1. NbPCl10 (P-1): r2SCAN+rVV10 K/μ 1.75, longitudinal sound velocity 2.89 km s⁻¹, transverse sound velocity 1.65 km s⁻¹, mean acoustic wave velocity 1.83 km s⁻¹, Debye temperature θ$_D$ 185 K, κ$_L$,min 0.39 W/(m K)
2. tetragonal Sc$_2$CoPt$_3$Si$_4$ (P$\bar{4}$m2, no. 115): r2SCAN (remark: metallic, and in good metals electrons carry most of the heat) K/μ 2.63, longitudinal sound velocity 5.18 km s⁻¹, transverse sound velocity 2.61 km s⁻¹, mean acoustic wave velocity 2.92 km s⁻¹, Debye temperature θ$_D$ 348 K, κ$_L$,min 0.93 W/(m K)